crystal, symmetry, case, method, calculated band gap [eV]
WTi2VC4, Pmm2, on the lattice of WMo2VC4, r2SCAN-L, 0.0